Ca<sub>2</sub>Pd<sub>3</sub>Pt<sub>3</sub>Al<sub>4</sub> in Cmmm by r2SCAN → mean atomic volume 17.7 Å³/atom
ScZr<sub>2</sub>Zn<sub>5</sub> in I4/mmm by r2SCAN → density of states N(E) averaged over approximately E<sub>F</sub> ± 0.2 eV 0.459 states/eV per atom
CuZnCr<sub>4</sub>S<sub>8</sub> in I-4m2 by PBEsol+DMFT → maximum PM-phase persistent d-shell moment 2.951 μ_B, largest instantaneous d-shell magnetic moment 3.210 μ_B
LaRu2GeSi in I4mm by HSE06 (remark: doubtful: it includes the strain energy of another functional's geometry) → heat of formation -0.94 eV per atom
Sc<sub>2</sub>Au<sub>6</sub>In in C2/m, (010) facet, film thickness 15.0 Å by PBEsol → density of states N(E) averaged over approximately E<sub>F</sub> ± 0.2 eV 0.521 states/eV per atom
Bi6Se2S4Te3 in Cm by r2SCAN+D3(BJ) → electron effective mass 0.21 m_e
KNaBeGeCl<sub>6</sub> in R3 by PBEsol → electron effective mass 1.16 m_e
Mg3WO6 in P21/c by HSE06 → cell parameter a 5.097 angstrom, lattice constant b 5.287 angstrom, unit-cell edge length c 9.103 angstrom, mass per unit volume 5.748 g/cm^3, average distance from each atom to its closest neighbor 1.944 angstrom, β (conventional cell) 123.8 deg
Sc<sub>8</sub>Ta in I4/mmm, neutral scandium vacancy defect (next to 11 Sc and 1 Ta), simulation box of 27 atoms by HSE06 → density of states N(E) averaged over approximately E<sub>F</sub> ± 0.4 eV 0.977 states/eV per atom
ordered GaP<sub>0.375</sub>As<sub>0.625</sub> in P2, neutral phosphorus antisite on the arsenic site (site 2 of 3), supercell size: 32 atoms, reference: pure elements by HSE06 (remark: doubtful: it includes the strain energy of another functional's geometry) → formation energy E<sub>f</sub> -0.11 eV
Au2Zn3Sn2 in P63/mmc, In substituting for Sn, 1 in 12 by HSE06 → density of states N(E) averaged over approximately E<sub>F</sub> ± 0.4 eV 0.279 states/eV per atom
BaCuAlSi<sub>2</sub> in I-4m2, substitutional zinc impurity at the silicon site, site fraction 1/10 by r2SCAN → cell parameter a 4.364 angstrom, unit-cell edge length c 10.48 angstrom, average distance from the dopant site to its 5 nearest neighbors 2.646 angstrom, volume change per atom 0.621 %
Hf2S3Te in C2/m, sheet, 1 layer by r2SCAN-L (remark: doubtful) → VBM depth below vacuum 5.17 eV
Zr<sub>3</sub>O, slab cut parallel to the (10-10) plane, approx. thickness 8 Å, C instead of the outermost O by PBEsol → average distance from each atom to its closest neighbor 2.184 angstrom, out-of-plane distance between the outermost atoms 6.659 angstrom, separation between a replacement atom and the closest atom in the rest of the thin film 2.092 angstrom
akimotoite (MgSiO<sub>3</sub>), substitutional chromium impurity at the silicon site, site fraction 1/8 by PBEsol+SOC → M<sub>tot</sub> per cell 1.999 μ_B, maximum site-projected spin moment 1.918 μ_B
InAl<sub>5</sub>P<sub>2</sub>Sb<sub>4</sub> in P1, neutral phosphorus vacancy defect (next to 3 Al and 1 In), supercell size: 36 atoms, reference: pure elements by PBEsol (remark: doubtful) → formation energy E<sub>f</sub> 2.56 eV